DFT results

Crystal, Space group, System, Functional, Remark, Result, experimental value
Zn3CdGa2N2O4, P1, -0.75% uniaxial strain along [100], r2SCAN, -, cell volume per atom 12.4 A^3/atom, -
MnGe, P213, +1% biaxial strain in the (111) plane, PBEsol, -, magnetic moment per atom 0.95 μB per atom, "unstrained MnGe (B20, P213): saturation moment per atom 0.95 μB (in a saturating field, 5 K, approximate; field-induced technical saturation above about 13 T, helimagnet, magnetization curves)"
LiYbCu2P2, P-3m1, -, PET-OMat-S (machine-learned potential), -, cell volume per atom 14.7 A^3/atom, -
Ca2MnO3, Immm, +2.4% uniaxial strain along [010], rigid-ion Morse (force field), -, cell volume per atom 13.0 A^3/atom, -
AgCuAl2S4, No. 121, -, SCAN, -, electron effective mass 0.24 m₀, -
HfSi (hafnium monosilicide), No. 65, -, optB88-vdW, -, formation energy from the elements -0.40 eV atom⁻¹, HfSi (Pnma): formation enthalpy -142 kJ/mol (298 K)
ScCr2Ge2, No. 139, -, r2SCAN+SOC, -, magnetic moment per atom 0.00 μB per atom, -
RuCoCuAl, P4mm, -, PET-OMat-S (machine-learned potential), -, cell volume per atom 12.4 A^3/atom, -
Pd3Tl2SeS, No. 160, -, BLYP, -, N(E) within ~0.2 eV of E_F 0.553 states/eV per atom, -
WSeTe, P-1, P-1 order, r2SCAN+D3(BJ), "doubtful: the average over energy may be far from the value at the Fermi level itself, and can even change the other way", N(E) within ~0.4 eV of E_F 0.223 states/eV per atom, -
CoRhAu, No. 129, -, PBEsol, -, formation energy from the elements 0.13 eV atom⁻¹, -
Ni2MoGe2Si4, No. 21, -, PET-OMat-S (machine-learned potential), without LO-TO splitting, top zone-centre optical mode 391 cm^-1, -